DFT results

| compound | system | theory | q_ads (Bader) [e] | adsorbate-induced work function change [eV] | upper end of the adsorbate's harmonic vibrational spectrum [cm-1] |
|---|---|---|---|---|---|
| atomic H adsorbed on Ir(211) precovered with 3.7 B per nm² | 1.09 nm² cell | rev-vdW-DF2 | -0.14 | 0.00 | 1428 |